Computed values

We ran HSE06 hybrid DFT on TlRbS₄ (No. 1) and found that its computed least direct gap is 2.59 eV and its computed band gap with spin-orbit coupling is 2.27 eV.
When GeO (P212121) is calculated with HSE06 hybrid DFT, the computed least direct gap is 1.67 eV and the computed band gap with spin-orbit coupling is 1.63 eV.